Sc3GaAl4N8 (Cm), neutral N vacancy (site 2 of 8), 32-atom cell by r2SCAN meta-GGA (remark: doubtful) → M$_{tot}$ per cell 0.500 μB, maximum local spin moment 0.053 μB
Ag6 Au1 Cu1 La8 (I4/mmm, #139) by DFT (PBEsol) → average volume per atom 25.9 Å3/atom
Hf2Pt2GaBi, (110) film, about 9 Å thick, with P for the outermost Bi by SG4 → calculated band-gap energy 0.00 eV
Mg1 Sn2 Y1 (I4/mmm, #139) by r2SCAN meta-GGA → unit-cell edge length a 4.559 Å, cell length c 9.440 Å